With r²SCAN, we obtain for Li$_{3}$Cd (space group Fm$\bar{3}$m, No. 225) an average volume per atom of 18.4 A^3/atom. With PBE, we obtain for InSc$_{3}$O$_{6}$ (space group R$\bar{3}$, No. 148) (remark: doubtful: it includes the strain energy of another functional's geometry) a ΔH$_{f}$ of -3.01 eV atom⁻¹.